At the an optimally tuned hybrid (PBE-based, with a spin-orbit correction) level, rhombohedral TlTaF6 [R-3] shows a calculated excess of the least direct gap over the band gap, by the optimally tuned hybrid of 0.00 eV.